one-shot HSE06 on r2SCAN+rVV10 orbitals and geometries gives a Pca2_1 ZrO2 (110) slab in vacuum (8 cation layers) (polar axis along c, 3 O replaced by NH on each surface per 37 Å² cell) (remark: not checked against measurements; sensitive to the arrangement of H; the k-mesh can miss a band edge) an electron affinity E_ea of the termination with the higher vacuum energy, using the bulk conduction band edge of 1.19 eV and an electron affinity from the bulk CBM at the surface with the lower vacuum level of 0.74 eV.